First-principles data

Calculations on oxygen-site carbon (CO) in monoclinic ZrO2 (charge +2, spin 1, on the O site with 3 Zr at a mean 2.09 Å, about C1 symmetry, nucleus: Zr with 6 O at 2.03 to 2.32 Å and 1 C at 2.44 Å, 2.44 Å from the atom with the most spin) with r2SCAN on HSE06 geometries (remark: this charge is never the stable one; the ground state is unsure) yield a quadrupolar coupling constant of ⁹¹Zr of -34.6 MHz and a site spin magnetisation (Voronoi-cell integration) of 0.081 electrons.